{"formula": "AlMn3", "sg": "Fm-3m", "xc": "LDA", "remark": "not the ground state; doubtful", "V/N [A^3/atom]": 10.6}
{"formula": "Pt2Mo-type Ni2V", "sg": "Immm", "case": "uniaxial strain ∥ [100]: -1%", "xc": "rev-vdW-DF2", "DOS within ~0.2 eV of E_F [states/eV per atom]": 0.849, "⟨v_F⟩ [10⁵ m/s]": 3.588}